Simulation summary

Sc<sub>2</sub>FeH<sub>2</sub> (space group I4/mmm) | DFT-PBE | crystallographic density D<sub>x</sub> 4.17 g/cc | E<sub>hull</sub> (compound itself excluded from the hull) 152 meV per atom | cohesive energy (E<sub>coh</sub>) 3.87 eV per atom | density of states at the Fermi level 0.66 per eV per atom
Fe<sub>7</sub>TiO<sub>12</sub> (space group R-3m) | r2SCAN+U | crystallographic density D<sub>x</sub> 4.84 g/cc | E<sub>hull</sub> (compound itself excluded from the hull) 58 meV per atom | density of states at the Fermi level 0.24 per eV per atom
Ta<sub>4</sub>CPS (space group R-3m) | r2SCAN+rVV10 | crystallographic density D<sub>x</sub> 12.13 g/cc | E<sub>hull</sub> (compound itself excluded from the hull) 104 meV per atom | cohesive energy (E<sub>coh</sub>) 7.63 eV per atom | density of states at the Fermi level 0.22 per eV per atom
Ca<sub>2</sub>MnOsO<sub>6</sub> (space group P2<sub>1</sub>/c) | DFT-r2SCAN | crystallographic density D<sub>x</sub> 6.26 g/cc | cohesive energy (E<sub>coh</sub>) 5.59 eV per atom | density of states at the Fermi level 0.13 per eV per atom